First-principles data

ordered W0.5Mo0.5Se2 (P-3m1) was studied in HSE06 with spin–orbit coupling, where its intrinsic carrier density at 900 K equals 6.2e+16 per cm³.